DFT results

When Y3C2I (P-3m1, No. 164) is calculated with DFT (r2SCAN), the hole effective mass mh* harmonically averaged over directions is 0.498 mₑ.
We ran r2SCAN+D3(BJ)-ATM on K2Sb2Al2O7 (P-3m1, No. 164) (+1.2% shear strain between [1-100] and [0001]) (remark: without LO-TO splitting) and found that its ω_max(Γ) is 1012 cm^-1.
We ran DFT (r2SCAN) on Ag3Zn3InSn (Pm, No. 6) and found that its DOS near EF (about ±0.2 eV) is 0.311 states/eV per atom.
When ordered Zr0.25Ti0.75Si (Pm, No. 6) (at 4 GPa) is calculated with DFT (r2SCAN), the lattice parameter a is 5.047 Å, the cell length b is 3.647 Å, the c lattice constant is 6.586 Å, the calculated density is 4.755 g cm⁻³, the mean nearest-neighbour distance is 2.487 Å and the distance from titanium to the closest atom in its first coordination shell is 2.545 Å.